First-principles data

| Formula | Space group | Theory | E_mix (ref. Bi2S3 and Bi2Te3, both Pnma) [meV/atom] |
|---|---|---|---|
| ordered Bi2Te2.25S0.75 | Pm | rev-vdW-DF2 | 23.50 |